TaTe₄ (P4/mcc), shear strain of +1.12% between the [110] and [001] directions | r²SCAN | E_strained − E_unstrained 0.171 meV per atom | shear stress τ 0.158 GPa
AlGaIn₃N₅ (R3m), biaxial ε∥ = -3%, (101̄0) plane | PET-OMat-S (machine-learned potential) | E_strained − E_unstrained 22.44 meV per atom | half-trace of the in-plane stress tensor (compression negative) -8.599 GPa